Calculated properties

Within revPBE, monoclinic MgCdSeS (space group Pc) (2 + 2 superlattice) is found to have an effective mass of electrons of 0.18 m_0.

Within DFT-PBEsol, orthorhombic barium titanium oxide is found to have an effective mass of electrons of 0.68 m_0. In experiments on BaTiO3 (P4mm), the electron mass is 6.5 m_e.

Within DFT-PBEsol, rhombohedral Zn3S2Se (space group R3) is found to have an effective mass of electrons of 0.15 m_0.

Within r2SCAN+D3(BJ), monoclinic hafnium tetrachloride (HfCl4) (space group P2/c) is found to have an effective mass of electrons of 2.54 m_0.

rhombohedral KNaLi2Cl2I2 (space group R3m) (1 + 1 superlattice) was studied in PBE+D3, where its effective mass of electrons equals 0.40 m_0.

trigonal W2S3Se (space group P3m1) was studied in GLLB-SC, where its effective mass of electrons equals 0.51 m_0.

tetragonal Al2SbAs (space group P-4m2) (1 + 1 superlattice) was studied in RPBE+D3(BJ), where its effective mass of electrons equals 0.12 m_0.

Within GLLB-SC, GaBiSb2Se6 (space group P1) (1 + 1 superlattice) is found to have an effective mass of electrons of 0.60 m_0.

Within GFN1-xTB (tight binding), hexagonal tungsten disulphide (WS2) (space group P63/mmc) (remark: doubtful) is found to have an effective mass of electrons of 0.87 m_0.

monoclinic Cd4Zn2Se3S3 (space group Pc) (2 + 2 superlattice) was studied in revPBE+D3(BJ), where its effective mass of electrons equals 0.11 m_0.

Within PBE+D3(BJ), RbNaLi2Se4 (space group P-3m1) (2 + 2 superlattice) is found to have an effective mass of electrons of 0.53 m_0.

Within DFT-PBE, cubic lanthanum aluminum oxide is found to have an effective mass of electrons of 0.58 m_0.

Within DFT-PBE, monoclinic BaSrZn2N2F2 (space group P21/m) (2 + 2 superlattice) is found to have an effective mass of electrons of 0.29 m_0.

trigonal AlGaAs2 (space group P3m1) (2 + 2 superlattice) was studied in PBE+D3, where its effective mass of electrons equals 0.08 m_0.

Within DFT-PBEsol, orthorhombic InAlP2 (space group Pmc21) is found to have an effective mass of electrons of 0.30 m_0.

Zn2AlInP2S2 (space group R3m) (1 + 1 superlattice) was studied in BLYP, where its effective mass of electrons equals 0.13 m_0.

tetragonal HZO (HfZrO4) (space group P-4m2) was studied in GLLB-SC, where its effective mass of electrons equals 1.10 m_0.

triclinic In2MgZnSi2N6 (space group P1) (1 + 1 superlattice) was studied in r2SCAN+D4, where its effective mass of electrons equals 0.27 m_0.

Within DFT-PBEsol, WZ aluminum arsenide is found to have an effective mass of electrons of 0.30 m_0. Experiment gives AlAs (F-43m) an electron mass of 0.71 m_e (low temperature).

rhombohedral MgZnSnSiO6 (space group R3) (1 + 1 superlattice) was studied in DFT-PBE, where its effective mass of electrons equals 0.31 m_0.

Within optB88-vdW, orthorhombic SrSeS (space group Cmme) (2 + 2 superlattice) is found to have an effective mass of electrons of 0.76 m_0.

rhombohedral CsRbSnCl6 (space group R-3m) (2 + 2 superlattice) was studied in DFT (LDA), where its effective mass of electrons equals 0.48 m_0.

orthorhombic Hf2SiGeO8 (space group Cmmm) (1 + 1 superlattice) was studied in DFT-PBEsol, where its effective mass of electrons equals 0.41 m_0.

Within DFT-PBE, orthorhombic hafnium orthosilicate (HfSiO4) (space group Cmmm) is found to have an effective mass of electrons of 0.51 m_0.

Within DFT-PBEsol, KLiNb2O6 (space group R3) is found to have an effective mass of electrons of 0.97 m_0.

monoclinic Al3Ga3P4As2 (space group Cm) (2 + 2 superlattice) was studied in DFT-PBEsol, where its effective mass of electrons equals 0.33 m_0.

Within DFT-PBE, tetragonal CdMgZn2Se2S2 (space group P-42m) (2 + 2 superlattice) is found to have an effective mass of electrons of 0.14 m_0.

Within DFT (LDA), Zn2GeSe2S2 (space group P-42m) (2 + 2 superlattice) (remark: doubtful) is found to have an effective mass of electrons of 0.30 m_0.

Within DFT (r2SCAN), tetragonal Ba2ZrTiO6 (space group P4/mmm) (1 + 1 superlattice) (remark: doubtful) is found to have an effective mass of electrons of 0.75 m_0.

Within DFT-PBEsol, monoclinic GeCAs2O (space group Cc) (remark: doubtful) is found to have an effective mass of electrons of 0.27 m_0.

monoclinic Mo4S4Se3Te (space group Pm) was studied in rev-vdW-DF2 (remark: doubtful), where its effective mass of electrons equals 0.71 m_0.

hexagonal ScInGa2O6 (space group P-6m2) (2 + 2 superlattice) was studied in DFT (LDA), where its effective mass of electrons equals 0.37 m_0.